{"compound": "OH-terminated amorphous HfO2 (6.7 OH nm⁻²)", "system": "reaction C2H5S* + H* → EtSH at a full inhibitor layer of ethanethiol (bound by EtSH + OH* → C2H5S* + H2O; 3.3 per nm²), simulation cell cross-section 1.19 nm²", "method": "transition-state theory on ωB97M-V//r²SCAN+rVV10", "remark": "r2SCAN+rVV10 missed its lab check on layers' densities and losses; one patch of a glass that a learned potential made; the reference surface relaxed to a lower form", "log10 of the net rate per site in s⁻¹, ignoring competing reactions (150 °C)": -9.5, "log10 of the net rate per site in s⁻¹, ignoring competing reactions (250 °C)": -4.3, "log10 of the net rate per site in s⁻¹, ignoring competing reactions (350 °C)": -0.8, "log10 of the net rate per site in s⁻¹, ignoring competing reactions (450 °C)": 1.7}
{"compound": "hydroxylated m-ZrO2(-111) at a bridging OH coverage of 4.5 nm⁻²", "system": "O atom (in C2H3O2; bonded to C; accepting 2 H bonds from O) of reacted acetic acid (split into C2H3O2 (on Zr) and H (on O)), areal coverage of 0.75 per square nanometer", "method": "HSE06 ΔSCF on r²SCAN+rVV10 geometries", "remark": "its lab check passed, but had no case like this; other products may be lower", "core-level O 1s binding energy (from the vacuum level of the adsorbate-free surface, calibrated to one measured line) [eV]": 536.43, "core-level O 1s binding-energy shift (relative to the substrate's own line) [eV]": 1.80}
{"compound": "OH-terminated amorphous SiO2 (4.1 OH nm⁻²)", "system": "reaction O-H* + TaCl5 → O-TaCl4* + HCl, in-plane cell area 1.45 nm², pressure of the gas 10 Pa", "method": "transition-state theory on rev-vdW-DF2//r²SCAN+rVV10", "remark": "this method missed its lab check on sticking probabilities; a lower path may exist; one patch of a glass that a learned potential made; the saddle may be that of another motion; the slab has a lower form", "log10 of the net rate per site in s⁻¹, ignoring competing reactions (150 °C)": 4.0, "log10 of the net rate per site in s⁻¹, ignoring competing reactions (250 °C)": 3.7, "log10 of the net rate per site in s⁻¹, ignoring competing reactions (350 °C)": 3.4, "log10 of the net rate per site in s⁻¹, ignoring competing reactions (450 °C)": 3.1}
{"compound": "O–Cr pair (neutral atoms, isolated)", "system": "in the lowest electronic state located", "method": "scalar-relativistic r²SCAN", "highest occupied orbital energy (0.125 Å apart) [eV]": -3.74, "highest occupied orbital energy (0.15 Å apart) [eV]": -3.68, "highest occupied orbital energy (0.2 Å apart) [eV]": -3.66, "highest occupied orbital energy (0.25 Å apart) [eV]": -3.77, "highest occupied orbital energy (0.3 Å apart) [eV]": -4.00, "highest occupied orbital energy (0.35 Å apart) [eV]": -4.11}